According to rMS-RPBEl, a two-dimensional crystal of ordered CdSe0.5Te0.5 has a work function φ of 4.5 eV. According to r2SCAN, a two-dimensional crystal of HfTaS2Se2 (+2.4% in-plane biaxial strain) has a work function φ of 5.0 eV. At the r2SCAN level, a two-dimensional crystal of TiReS4 shows a work function φ of 5.9 eV. At the PBEsol level, a two-dimensional crystal of zirconium diselenide (in the ZrS2 lattice) shows a work function φ of 5.3 eV. According to HSE06, a two-dimensional crystal of W3ZrS7Se (remark: doubtful: this k-mesh is coarse for a metal) has a work function φ of 6.0 eV. At the rev-vdW-DF2 level, a sheet of CrSbS4 (remark: not the ground state) shows a work function φ of 6.2 eV. At the PBEsol level, a two-dimensional crystal of HfZrTi2Se8 (in-plane uniaxial ε = -0.5%, ⊥ shortest lattice translation) shows a work function φ of 5.3 eV. At the LAK level, a two-dimensional crystal of zirconium silicon telluride (remark: doubtful) shows a work function φ of 4.8 eV.